Computed values

PBE0@PBE gives a nanosheet of Bi2 Se1 Te2 (ε_biax = +0.8% in plane) an electron affinity of 4.22 eV.
DFT (LDA) predicts that a sheet of MoSSe has an electron affinity of 4.21 eV.
DFT (LDA) predicts that a nanosheet of Mo1 Se1 Te1 (ε_biax = +2.4% in plane) (remark: doubtful) has an electron affinity of 4.67 eV.
HSE06@PBE gives a nanosheet of Ga1 In1 S1 Se1 (ε_biax = +1.5% in plane) an electron affinity of 4.33 eV.
PW91 gives a nanosheet of Br1 N1 Zr1 (lattice parameters set to ZrNCl values) an electron affinity of 4.55 eV.
r2SCAN+D3(BJ) predicts that a sheet of In3Se2S (remark: doubtful) has an electron affinity of 4.28 eV.
rSCAN predicts that a nanosheet of Cl3 Y1 has an electron affinity of 3.16 eV.
hybrid DFT (HSE06) gives a sheet of BiAsSeTe2 (on the lattice of BiSbSeTe2) an electron affinity of 4.75 eV.
WC predicts that a nanosheet of ordered Ge0.5Sn0.5Se2 (lattice parameters set to ZrSnSe4 values) has an electron affinity of 5.79 eV.
DFT (PBE) predicts that a nanosheet of Ge1 S1 Se1 (lattice parameters set to SnSSe values) has an electron affinity of 6.19 eV.
DFT (PBE) gives a nanosheet of O5 V2 (ε_biax = -0.75% in plane) an electron affinity of 7.19 eV.
PBEsol+D3(BJ) predicts that a nanosheet of Bi1 Cl2 P1 Sn2 (remark: doubtful) has an electron affinity of 4.23 eV.
DFT (PBE) gives a nanosheet of Al1 Cu1 I4 (ε_biax = +1% in plane) an electron affinity of 4.23 eV.
DFT (LDA) predicts that a nanosheet of ordered W0.5Mo0.5S2 (uniaxial strain of +2% in the sheet plane, transverse to the shortest primitive vector) has an electron affinity of 4.36 eV.
DFT (LDA) gives a nanosheet of Mo1 O3 an electron affinity of 7.23 eV.
DFT (LDA) gives a nanosheet of ordered WS1.5Se0.5 (remark: doubtful) an electron affinity of 3.71 eV.
DFT (LDA) predicts that a nanosheet of Pt1 S4 Sn1 has an electron affinity of 5.11 eV.
hybrid DFT (HSE06) gives a nanosheet of Pt1 S2 an electron affinity of 4.41 eV.
HSE06@PBE predicts that a sheet of BiSb3Te6 has an electron affinity of 4.02 eV.
DFT (LDA) gives a sheet of Pb2SSe an electron affinity of 3.30 eV.
r2SCAN+D3(BJ) gives a sheet of GeI2 an electron affinity of 3.60 eV.
vdW-DF-cx gives a nanosheet of Pt2 S2 Se1 Sn1 Te3 (-1.2% uniaxial strain along the shortest lattice vector) (remark: doubtful) an electron affinity of 4.27 eV.
r2SCAN+D3(BJ) predicts that a nanosheet of Ga1 Te1 has an electron affinity of 3.67 eV.
DFT (PBEsol) gives a sheet of GeSb2Te4 an electron affinity of 4.14 eV.
DFT (PBE) gives a sheet of Sb4Se3Te3 (+3% biaxial strain in its plane) an electron affinity of 5.18 eV.
DFT (PBE) predicts that a nanosheet of ordered Mo0.5W0.5Te2 has an electron affinity of 3.15 eV.
DFT (PBE) predicts that a sheet of PbO (+6% uniaxial strain in its plane, at right angles to a shortest lattice vector) has an electron affinity of 2.02 eV.
PBEsol+D3(BJ)+SOC predicts that a nanosheet of In1 Se1 has an electron affinity of 3.73 eV.
hybrid DFT (HSE06) predicts that a nanosheet of Ge1 Sb2 Se1 Te3 (ε_biax = -1.2% in plane) (remark: doubtful) has an electron affinity of 4.41 eV.
DFT (r2SCAN) gives a nanosheet of In1 S1 an electron affinity of 4.40 eV.
DFT (PBEsol) gives a sheet of AlOCl an electron affinity of 2.01 eV.
LAK predicts that a nanosheet of ordered In0.5Ga0.5Se (ε_biax = +0.75% in plane) (remark: doubtful) has an electron affinity of 4.50 eV.